First-principles data

When trigonal AlCo2Si2 in P-3m1, no. 164 is calculated with RPA@r2SCAN, the formation energy is -0.38 eV/atom.
When orthorhombic Cu2O3 (copper(III) oxide) in Fdd2, no. 43 is calculated with r2SCAN meta-GGA, the electron effective mass is 1.09 m₀.
When BaSrMg6Ag4 in Pmmm (1 + 1 superlattice) is calculated with PET-OMat-S (machine-learned potential), the V/N is 25.4 Å3/atom.
We ran PET-MAD-S 1.6 (machine-learned potential) on Ca2Mg2TaNbN6 in C2 (1 + 1 superlattice) and found that its θD from elastic constants is 488.8 K.
We ran r2SCAN+rVV10 on orthorhombic YLaAs2Te2 in Pmc21, no. 26 (superlattice, 1/1 stacking) and found that its calculated energy band gap is 0.00 eV.
We ran HISS on tetragonal CdNb2Ti in P42/mmc, no. 131 and found that its calculated energy band gap is 0.00 eV.
When trigonal SrNa2SeS in P3m1, no. 156 (superlattice, 1/1 stacking) is calculated with r2SCAN meta-GGA, the electron effective mass is 0.28 m₀.
We ran DFT (PBEsol) on tetragonal ordered MnAl0.5In0.25Ga0.25 in P4/mmm, no. 123 (superlattice, 2/2 stacking) and found that its crystal density is 6.983 g cm⁻³, its mean nearest-neighbour (NN) spacing is 2.632 Å, its a is 3.888 Å, its unit-cell edge length c is 14.42 Å, its mean In–neighbor distance (12 nearest neighbors) is 2.730 Å and its mean Ga–neighbor distance (12 nearest neighbors) is 2.639 Å.